DFT results

At the optB86b-vdW level, CsSnP (P63mc) shows an E_form of -0.41 eV per atom.
At the r2SCAN+D3 level, Sb₆O₁₁ (P1, No. 1) shows a total magnetic moment per atom of 0.00 Bohr magnetons per atom.
At the DFT-r2SCAN level, Li₂ZrGe₂O₇ (P1̄, No. 2) shows an average volume per atom of 12.3 Å^3/atom.
At the DFT-PBE level, MgSi₄B₂ (Cmcm, No. 63) shows a total magnetic moment per atom of 0.00 Bohr magnetons per atom.